crystal	space group	system	method	remark	result
Ti2InC MAX phase	-	-0.75% uniaxial strain along [0001]	DFT-r2SCAN	without LO-TO splitting	top optical phonon 632 cm-1
Lu2PdAg	P4/mmm	on the lattice of Y2PdAg	MS1	-	density of states within about 0.2 eV of the Fermi level 0.649 states/eV per atom
NbS2Br2	P-1, No. 2	-	rVV10	-	energy of formation -1.08 eV/atom
Cu2MoBr6	R-3	-1.2% biaxial strain in the (0001) plane	DFT (LDA)	-	calculated band gap 0.00 eV